r2SCAN meta-GGA run on intermetallic Ta4CoAl (#124) finished: near-Fermi-level density of states (DOS, window half-width ≈ 0.4 eV) = 0.782 states/eV per atom
r2SCAN meta-GGA run on In5N3P2 (#160), neutral P vacancy (VP) (site 1 of 2), 30-atom cell finished: near-Fermi-level density of states (DOS, window half-width ≈ 0.4 eV) = 0.128 states/eV per atom
WC run on strontium magnesium aluminum silicide SrMgAlSi3 (#156) finished: near-Fermi-level density of states (DOS, window half-width ≈ 0.4 eV) = 0.376 states/eV per atom
HSE06 hybrid DFT run on Sr2TiRuO6 (Fm-3m), V substituting for Ru, 1 in 4 finished: near-Fermi-level density of states (DOS, window half-width ≈ 0.4 eV) = 0.053 states/eV per atom, electron spin polarization in an energy window around E_F = -91.71 %, total spin moment per cell = 5 Bohr magnetons, largest local magnetic moment (spin contribution) = 1.108 Bohr magnetons
r2SCAN+SOC run on intermetallic BaMg6Sn2 (#123), neutral Ba vacancy (VBa), 36-atom cell (remark: doubtful) finished: near-Fermi-level density of states (DOS, window half-width ≈ 0.4 eV) = 0.342 states/eV per atom
r2SCAN meta-GGA run on sodium strontium tantalum oxide NaSr2Ta3O9 (#164), neutral antisite Na on the Ta sublattice (NaTa) (site 1 of 2), 45-atom cell (remark: doubtful: the average over energy may be far from the value at the Fermi level itself, and can even change the other way) finished: near-Fermi-level density of states (DOS, window half-width ≈ 0.4 eV) = 0.125 states/eV per atom
DFT (PBEsol) run on Y8Ge3Se5 (R-3m) finished: near-Fermi-level density of states (DOS, window half-width ≈ 0.4 eV) = 0.268 states/eV per atom
r2SCAN+SOC run on Sn6GeSi5 (#6) finished: near-Fermi-level density of states (DOS, window half-width ≈ 0.4 eV) = 0.055 states/eV per atom